Computed values

Formula & Case & Method & Remark & Isotropic hyperfine constant a(²⁹Si) [MHz] & A$_{dip}$(²⁹Si) (A∥ = A$_{iso}$ + 2A_dip) [MHz] \\
\hline
4H-SiC & O atom occupying a C lattice site adjacent to a Ti atom occupying a Si lattice site, 4H polytype, charge +1, spin 1/2, on the hexagonal site of C and the quasi-cubic site of Si, about Cs symmetry, nucleus: Si with 4 C at 1.85 to 1.91 Å, 3.23 Å from the atom with the most spin, mean of 2 alike & DD-PBE0 on HSE06 geometries & the isotropic part lacks core polarization & -13.1 & -0.70 \\